Calculations on the initial uptake of MoCl5 after the inhibitor (dimethylamino)trimethylsilane (100 Pa; a layer with a one-molecule gap in each cell wherever it stays, which leaves bare Al2O3 with none) on bare Mo(110) versus bare amorphous Al2O3 (P_prec = 10 Pa) with transition-state theory on rev-vdW-DF2//r²SCAN+rVV10 (no better than guessing on published processes) (remark: this method missed its lab check on sticking probabilities; first steps on ideal surfaces, not a film's selectivity; one patch of a glass that a learned potential made; this approach missed its lab check on selectivity; uptake on Mo(110) may be too high; uptake on bare Al2O3 may be too high) yield a log10 of the uptake rate on Mo(110) over that on bare Al2O3 (250 °C) of 0.0 and a log10 of the uptake rate on Mo(110) over that on bare Al2O3 (400 °C) of 0.0.